compound; symmetry; system; functional; remark; surface energy γ [J/m2]
tetragonal MoTa4C4(100); I4/m, no. 87; 10.4 Å thick; PBEsol; -; 3.0
rhombohedral Cu3Ni2Co2(0001); R-3m, no. 166; 14.3 Å thick; SevenNet-0 (machine-learned potential); -; 1.8
MgTi2C; R-3m; (11-20) surface, 9.2 Å film; r2SCAN; -; 2.3
orthorhombic Sc3Se(001); Cmcm, no. 63; 16.9 Å thick; r2SCAN+D3(BJ)-ATM+SOC; -; 1.7
trigonal AlGaInAs3(11-20); P3m1, no. 156; 10.3 Å thick; PET-MAD-S 1.6 (machine-learned potential); -; 0.6
orthorhombic ordered HgSe0.5Te0.5(110); Pmn2_1, no. 31; 12.0 Å thick; mBEEF; doubtful: it includes the strain energy of another functional's geometry; 0.2
ilmenite-type ZnSnO3; R-3; (10-11) surface, 17.5 Å film; HISS; doubtful: it includes the strain energy of another functional's geometry; 1.9
NiB; Cmcm; (001) surface, 10.4 Å film; SevenNet-l3i5 (machine-learned potential); -; 2.0
Ti3B4; Immm; (100) surface, 4.5 Å film; r2SCAN; -; 3.6
monoclinic TiNb3Hf2C6(100); C2/m, no. 12; 14.3 Å thick; PET-OMat-S (machine-learned potential); -; 3.1
hexagonal PbCuY(10-10); P6_3mc, no. 186; 11.8 Å thick; HSE06; doubtful: it includes the strain energy of another functional's geometry; 1.4
rhombohedral Cu5Mg(10-10); R32, no. 155; 6.5 Å thick; HSE06; doubtful: it includes the strain energy of another functional's geometry; 1.3